Computed values

r2SCAN run on Be2Sn2PAs3 (C2), +1.5% isotropic strain within the (001) plane finished: volume = 22.1 Å^3/atom
r2SCAN run on Zn5S3Te2 (I-4m2) (remark: doubtful) finished: hole effective mass (harmonic mean over directions) = 0.346 m_e
r2SCAN+D3(BJ) run on AlInN2 (P-4m2), ε_[100] = +3%, uniaxial (remark: without LO-TO splitting) finished: highest-frequency Γ mode without LO–TO splitting = 635 cm-1
HSE06 run on SrLaAg2P2 (P-3m1) finished: calculated band gap Eg = 0.00 eV
r2SCAN run on NbN (I41md), -1.2% isotropic strain within the (001) plane finished: E_strained − E_unstrained = 8.411 meV/atom, average of the two in-plane principal stresses (tension taken as positive) = -10.23 GPa
HSEsol run on AgSn2 (Fm-3m), (111) biaxial strain, ε∥ = +1.6%, ε⊥ = 0 finished: calculated band gap Eg = 0.00 eV
PBEsol run on orthorhombic tridymite (SiO2) (C2221), -1% isotropic strain within the (001) plane finished: minimum optical phonon frequency ω_min at the Γ point (imaginary modes negative) = 40.72 cm-1
r2SCAN run on HfPd (P4/nmm) finished: crystal density = 13.02 g/cm³, cell parameter a = 3.402 Å, c-axis length = 6.279 Å, average distance from the Hf site to its 14 nearest neighbors = 3.098 Å
r2SCAN run on Mg2SeTe (P4/mmm) finished: cell parameter a = 4.057 Å, c-axis length = 5.717 Å, crystal density = 4.502 g/cm³, average distance from each atom to its closest neighbor = 2.859 Å
HSE06+D3(BJ) run on Hf3S2SeTe3 (R3), -3% biaxial strain in the (0001) plane, other dimensions held finished: calculated band gap Eg = 0.00 eV
HSE06 run on LaAuAsH (P3m1) finished: calculated band gap Eg = 0.82 eV
r2SCAN+D3(BJ) run on chalcopyrite LiInTe2 (I-42d), +2.4% biaxial strain in the (110) plane finished: E_strained − E_unstrained = 5.820 meV/atom, average of the two in-plane principal stresses (tension taken as positive) = 1.186 GPa